{"compound": "orthorhombic AuCsSe", "space_group": "Cmcm", "method": "mTASK", "effective mass of electrons [m_0]": 0.60}
{"compound": "tetragonal Cd2Ag2RbCsSe4", "space_group": "P-4m2", "system": "periodic 2/2 multilayer", "method": "DFT-HSE06", "effective mass of electrons [m_0]": 0.20}